Simulation summary

1. tetragonal MgGe2S2Se (I4/mmm): HSE06 theoretical lowest direct bandgap 0.879 eV, optical transition energy (median) 2.965 eV
2. tetragonal HfCu2MgTe4 (I-42m), biaxial ε∥ = -3%, (001) plane: HSE06 theoretical lowest direct bandgap 1.576 eV